Simulation summary

Crystal & Space group & Functional & Density of states within about 0.2 eV of the Fermi energy [states/eV per atom] & Fermi-surface average of vF [10⁵ m/s] \\
\hline
Al & Fm-3m & DFT-PBEsol & 0.402 & 14.16 \\